Density: calculated and measured

Mn5Si3-type Cr5Si3
- calculated, r²SCAN+rVV10: 5.77 g/cm³
- calculated, r2SCAN: 5.72 g/cm³
- experiment: 5.71 g/cm³ (hexagonal, stabilized by C, N or O)

TlPbI3 (Cmcm)
- calculated, PBE: 6.033 g/cm³
- calculated, PBEsol: 6.638 g/cm³
- calculated, rev-vdW-DF2: 6.4 g/cm³
- calculated, r2SCAN: 6.227 g/cm³
- calculated, r²SCAN+rVV10: 6.48 g/cm³
- experiment: 6.39 g/cm³ (single crystal)
- experiment: 6.6 g/cm³ (measured density)
- experiment: 6.44 g/cm³ (X-ray density from unit cell)

KSbO3-type Bi3Ru3O11
- calculated, r2SCAN: 9.1 g/cm³
- experiment: 8.8 g/cm³ (Bi3GaSb2O11 type, directly measured, not X-ray density)

NaCaP3O9 (P-1)
- calculated, r²SCAN+rVV10: 2.91 g/cm³
- calculated, r2SCAN: 2.86 g/cm³
- experiment: 2.865 g/cm³ (triclinic, crystalline polyphosphate fibre)